First-principles data

gas-phase dissociative electron attachment e⁻ + (SiMeCl2)2 → CH3SiClSiCl2CH3⁻ + Cl, parent molecule: 1,1,2,2-tetrachloro-1,2-dimethyldisilane by PBE0-D3(BJ)//ωB97X-D3(BJ) (remark: not checked against measurements) -> thermochemical threshold energy at 0 K 2.44 eV
I abstraction from SiI3N(C(CH3)(NCH3))(CH3)* by the Si-terminated IrSi(011) surface (lattice constants b < a < c) to give SiI2N(C(CH3)(NCH3))(CH3)* and I* by harmonic transition-state theory on rev-vdW-DF2 (remark: this method missed its lab check on barriers) -> log10 of the backward rate constant in s⁻¹ (300 °C, per site at unit coverages) -9.2, log10 of the reaction probability per collision from the gas (300 °C) 0.0
bare Si(100), with buckled dimers (p(2×2)), Ge atom (in GeH3; bonded to 3 H, and to Si of the surface) of reacted GeH4 (split into GeH3 (on Si) and H (on Si)), coverage 0.85 per nm² by r2SCAN+rVV10 (remark: other products may be lower) -> shortest bond length Ge-H 1.52 Å, longest bond length Ge-H 1.53 Å, bond length Ge-Si (to the surface) 2.37 Å, height above the adsorbate-free surface's top heavy atom 2.0 Å
amorphous Ga2O3, O atom (bonded to 3 Ga; 2.81 Å from the defect) at an O vacancy (charge 0; the missing O was bonded to 2 Ga; nearest metals Ga at 1.3 Å, Ga at 1.6 Å, Ga at 3.0 Å, Ga at 3.5 Å and Ga at 3.7 Å) by LAK on r2SCAN geometries (remark: such values missed their lab check; a learned potential made the glass; includes a lasting rearrangement of the glass) -> quadrupole coupling C_Q of ¹⁷O 5.30 MHz
gaseous Zr(NHMe)(OMe)3, name: trimethoxo(methylamido)zirconium by ωB97X-D3(BJ) -> Hirshfeld charge on the Zr atom 0.82 e, Hirshfeld charge on the methylamido ligand -0.17 e, Hirshfeld charge on each methoxo ligand -0.21 e
(NH2 + H)/AlN(10-10) (one Al-NH2 bond per top Al, one N-H bond per top N), C atom (in C3H9Si; bonded to 3 H and Si; one of 3 alike) of the adsorbed product of the step N-H* + SiMe3(NMe2) → N-SiMe3* + HNMe2, adsorbate coverage of 1.08 per nm² by r2SCAN on r2SCAN+rVV10 geometries (remark: the product may have lower forms) -> Bader charge of C (ground state) -0.68 e, Bader charge of C (with the core hole, counting its charge) -1.37 e, adsorbate's gain of Bader electrons with the core hole (which overstates the charge transfer) 0.11
reaction of [Cr(H2O)6]³⁺ with CH2N5⁻ in water to give [Cr(CH3N5)(OH)(H2O)4]²⁺ and H2O, ligand, in any protonation state: 5-aminotetrazolate by LC-ωPBE-D3(BJ)/SMD//B3LYP-D4 with no outer waters (remark: the same calculation in ωB97M-V/SMD missed its lab check; the method's mean absolute error on like measurements is 8.8 log units) -> log10 of the binding constant at 25 °C 18.2
trigonal W2C [P-31m, trigonal], cobalt diffusion via vacancies, on the W sublattice, in a pair with one W vacancy by RPBE on r2SCAN geometries (remark: not checked against measurements) -> solute-vacancy binding energy (positive if they attract) 0.39 eV
toluene adsorbed on bare Cu(111), molecular adsorption, coverage 1.14 nm⁻² by vdW-DF2 (remark: the same calculation in r2SCAN+rVV10 missed its lab check) -> adsorption energy (negative if bound) -0.53 eV
P21/c monoclinic phase of ZrO2 with Si dopants occupying 6.25% of cation sites, in-plane lattice fixed to the polar phase's (001) plane at +2% biaxial strain, most stable orientation of this phase, one Zr30Si2O64 special quasirandom structure by r2SCAN+rVV10 (remark: not checked against measurements) -> mean static permittivity (at fixed strain) 19.1, static permittivity normal to the film (at fixed strain, with its long axis in the film's plane and its twofold axis in the film's plane) 21.1, mean optical permittivity 4.76, lowest principal static permittivity (at fixed strain) 16.3, middle principal static permittivity (at fixed strain) 19.6, highest principal static permittivity (at fixed strain) 21.3
H-terminated Si0.75Ge0.25(001)-(2×1) apart from the reaction site, pseudomorphically strained to Si (−1.0%), reaction B2H6(g) → BH3* + BH3(g) (dissociative adsorption) at the two atoms of one dimer (bare Si and bare Si), 2.36 nm² supercell by HSE06-D3(BJ)//r2SCAN+rVV10 (remark: not checked against measurements; one random arrangement of the alloy) -> adsorption energy before reaction (negative if bound) -0.37 eV, reaction energy (from the separated reactants to the separated products) -0.06 eV
a-HfO2 functionalized with OH at 6.7 groups/nm², surface O atom (bonded to H and Hf, and to C of the adsorbate; donating an H bond to O; 0.4 Å below the adsorbate-free surface's top heavy atom) beside intact adsorbed MeCHO, adsorbate coverage of 0.84 per nm² by r2SCAN on r2SCAN+rVV10 geometries (remark: one small patch, and a learned potential made the glass; a bond of the surface opens) -> Bader charge of O (ground state) -1.23 e, Bader charge of O (with the core hole, counting its charge) -0.74 e
Si28B6P4O75 glass (a borophosphosilicate with Si, B and P in the atomic proportions 14:3:2), reaction P=O + HF → P(F)-OH of one molecule with one P=O bond, at one 1.45 Å bond picked for a low transition state, with the attacked P bonded to 4 O, and the double bond's O to 1 P, before the molecule comes by r2SCAN+rVV10 (remark: the glass is a bond-switching model) -> Bader charge of the attacked P 3.75 e, Bader charge of the double bond's O -1.46 e
low-density a-InGaZnO4 (ρ = 4.75 g/cm³), O atom (bonded to 2 In and 1 Ga; to 2 In, 1 Ga and 1 Zn without the defect; 3.18 Å from the defect) at an O vacancy holding one H (charge +1; as H on metal; the missing O was bonded to 1 In and 3 Zn; nearest metals Zn at 1.9 Å, In at 1.9 Å, Zn at 2.0 Å, Zn at 3.1 Å and Zn at 3.2 Å) by r2SCAN (remark: such values missed their lab check; a learned potential made the glass) -> quadrupole coupling C_Q of ¹⁷O 4.60 MHz, field-gradient asymmetry η 0.32
the reaction CHNH* → CH* + NH* on Ru(10-15) by RPBE//rev-vdW-DF2 -> activation barrier from the adsorbed reactant 0.83 eV
O⁻ formation from gaseous TeO2 by electron-induced ion-pair dissociation, leaving TeO⁺ by PBE0-D3(BJ)//ωB97X-D3(BJ) (remark: not checked against measurements) -> thermochemical threshold energy at 0 K 11.58 eV
unmodified tungsten (110), ordered monolayer of the sulfonic acid C4H10O3S (R-SO3H → RSO3* + ½ H2, R = butyl), 4.72 molecules/nm², 1 per cell by rev-vdW-DF2 (remark: this kind of calculation missed its lab check; such changes were mostly too negative) -> change in work function on coating -3.46 eV
hydrolytic cleavage of the tin–oxygen bond of the SnO2 model compound Sn(OH)3-OSn(OH)3 by H2O in an aqueous medium, 1 further explicit water, in pure water, hydrolysis by ωB97M-V/SMD//B3LYP-D4 (remark: this method missed its lab check; includes the metal's uptake of water; the metal may hold too few waters; forms with a further bridge, which can be much lower, were left out) -> electronic energy of the reactant complex relative to the separated reactants -95.6 kJ/mol, electronic energy of the transition state relative to the separated reactants (Sn-O breaks) -64.5 kJ/mol, electronic energy of the product complex relative to the separated reactants -65.4 kJ/mol
α-cristobalite SiO2(101) with 4.9 single silanols per nm², reaction O-SiMe3* + BCl3 → O-BCl2* + SiMe3Cl (inhibitor's displacement; following O-H* + SiMe3(NMe2) → O-SiMe3* + HNMe2; the grafted Si is bonded to one O of the surface), 1.63 nm² cell by transition-state theory on ωB97M-V//r2SCAN+rVV10 (remark: not checked against measurements) -> log10 of the rate of crossing the barrier in s⁻¹ (from the gas at 1 Torr, per free site, 100 °C) -16.1, log10 of the rate of crossing the barrier in s⁻¹ (from the gas at 1 Torr, per free site, 200 °C) -12.9, log10 of the rate of crossing the barrier in s⁻¹ (from the gas at 1 Torr, per free site, 300 °C) -10.7, log10 of the rate of crossing the barrier in s⁻¹ (from the gas at 1 Torr, per free site, 400 °C) -9.2, log10 of the rate constant of crossing the barrier in s⁻¹ (from the adsorbed state, 100 °C) -12.5, log10 of the rate constant of crossing the barrier in s⁻¹ (from the adsorbed state, 200 °C) -7.4
O vacancy with added NH near the interface of amorphous HfO2 on amorphous In3GaZn2O8, z = 0.5 Å into amorphous In3GaZn2O8, with z = 0 at interface 1 by HSE06 (remark: one site in one model; a lower structure may be missing; not checked against measurements) -> passivation reaction energy (negative if exothermic) exchanging atoms with N2 molecules and H2 molecules (Fermi level at mid-gap of amorphous In3GaZn2O8) 0.20 eV, passivation reaction energy (negative if exothermic) from NH3, releasing H2 (Fermi level at mid-gap of amorphous In3GaZn2O8) 1.31 eV
amorphous multicomponent oxide with In, Ga and Zn cations in a mole ratio of 10:1:1, O atom (bonded to 4 In; 3.38 Å from the defect) at an O vacancy holding one H (charge +1; as H on metal; the missing O was bonded to 4 In; nearest metals In at 2.0 Å, In at 2.3 Å, In at 2.6 Å, In at 2.7 Å and Ga at 3.4 Å) by HSE06 on r2SCAN geometries (remark: such values missed their lab check; a learned potential made the glass) -> quadrupole coupling C_Q of ¹⁷O 3.38 MHz
amorphous multicomponent oxide with In, Ga and Zn cations in a mole ratio of 1:1:4, O atom (bonded to 1 Ga and 3 Zn; 3.74 Å from the defect) at interstitial H (charge +1; as a hydroxyl; nearest metals Zn at 2.3 Å, Zn at 2.5 Å, Zn at 2.5 Å, In at 2.6 Å and Ga at 2.7 Å) by LAK on r2SCAN geometries (remark: such values missed their lab check; a learned potential made the glass) -> quadrupole coupling C_Q of ¹⁷O 2.11 MHz
AB-type thermal ALD of NiSi (A = Ni(TMEDA)Cl2, B = SiH3Cl) on the Ni,Si-terminated NiSi(111) surface, doses: 10 Pa for 2 s then 100 Pa for 10 s, with 5 s purges, tmeda: tetramethylethylenediamine by a mean-field microkinetic model on r2SCAN+rVV10//rev-vdW-DF2 (worse than guessing on published processes) (remark: this model missed its lab check; growth from the precursor alone may be false; the model has no sink for the precursor's carbon, so any that stays limits growth; some by-products' volatility is assumed; the precursor may be bound too weakly, as this method favours another spin; self-limited growth, off the film's composition) -> net Ni growth per cycle (300 °C) 2.0 atoms/nm², net Si growth per cycle (300 °C) 1.0 atoms/nm²
tetragonal CaAg2Ge2 [I4/mmm, tetragonal], r2SCAN-relaxed structure by r2SCAN + Boltzmann transport with a constant mean free path (remark: not checked against measurements) -> transverse orbital magnetoresistance Δρ/ρ (averaged over three axes, with field times mean free path at 100 T nm) 0.66 %, transverse orbital magnetoresistance Δρ/ρ (averaged over three axes, with field times mean free path at 1000 T nm) 22 %, longitudinal orbital magnetoresistance Δρ/ρ (averaged over three axes, with field times mean free path at 100 T nm) 0.29 %, longitudinal orbital magnetoresistance Δρ/ρ (averaged over three axes, with field times mean free path at 1000 T nm) 12 %
gas-phase reaction SiPhCl3 → SiCl3 + Ph by a collision-limit estimate on r2SCAN-D4//PBE0-D3(BJ) (remark: not checked against measurements) -> log10 of an upper bound on the high-pressure rate constant in s⁻¹ (200 °C) -23.8, log10 of an upper bound on the high-pressure rate constant in s⁻¹ (300 °C) -16.2, log10 of an upper bound on the high-pressure rate constant in s⁻¹ (400 °C) -11.0
SiH2OC(CH3)(CHC(CH3)(O)) on a PtSi(011) surface with an outermost Si layer (Miller indices for b < a < c) by rev-vdW-DF2 (remark: some starts fell apart, so it may be short-lived) -> shortest bond from adsorbate O to surface Si 1.68 Å, shortest bond from adsorbate C to surface Si 1.99 Å, shortest bond from adsorbate Si to surface Pt 2.42 Å, longest C-C bond length within the adsorbate 1.53 Å, longest C-O bond length within the adsorbate 1.42 Å, O-Si bond length within the adsorbate 1.67 Å
SiH4/Ni(111), clean surface, coverage 1.20 per nm², reacted: split into SiH3 (on Ni) and H (on Ni), 1 Si-H bond opened by r2SCAN+rVV10 -> shortest bond from adsorbate Si to surface Ni 2.18 Å, shortest bond from adsorbate H to surface Ni 1.57 Å
cubic Sc2O3, carbon incorporated on the scandium sublattice (C_Sc), at the 24d position, 6 × O at ⟨d⟩ = 2.12 Å by HSE06 (remark: the host's gap may be too narrow; this method missed its lab check) -> transition level above valence band (+1/-1) 3.90 eV, transition level below conduction band (+1/-1) 1.81 eV
F at the coincidence interface of Rh(111) with Ti(0001), one solute atom per 1.00 nm², matched at 16:13 surface cells, rotated by 13.9°, Ti strained by 1.6% and 1.6% by RPBE (remark: the same calculation in r2SCAN missed its lab check; an idealized interface, with no sites tried inside the Ti; a lower structure may exist; the conductor would break within itself first) -> Rice-Wang change in the work of separation per solute atom (negative if embrittling) (solute on the Ti fracture surface) -2.36 eV
added W atom in a-Ta4N, inserted into the largest voids, then relaxed, average over sites by r2SCAN (remark: not checked against measurements; a learned potential made the glass) -> solution energy (against bulk W) 0.75 eV
amorphous In-Ga-Zn oxide (In:Ga:Zn = 1:4:1), Ga atom (bonded to 5 O; 3.06 Å from the defect) at an O vacancy holding one H (charge +1; as H on metal; the missing O was bonded to 3 Ga; nearest metals Ga at 1.8 Å, Ga at 2.0 Å, Ga at 2.2 Å, Ga at 3.1 Å and Zn at 3.1 Å) by HSE06 on r2SCAN geometries (remark: such values missed their lab check; a learned potential made the glass) -> quadrupole coupling C_Q of ⁷¹Ga -20.2 MHz
monoclinic HfZrO4 [Pc, monoclinic], antimony incorporated on the hafnium sublattice (Sb_Hf), polar orthorhombic phase, Hf and Zr in alternate (001) planes, charge +1, atom: Hf with 7 O at 2.02 to 2.40 Å, 3.5 Å from the defect by HSE06 ΔSCF on r2SCAN geometries (remark: such values missed their lab check, which had only other elements; the frozen core may make Hf's shifts 10 to 20% too large) -> core-level Hf 4f binding-energy shift (relative to the perfect crystal) 0.21 eV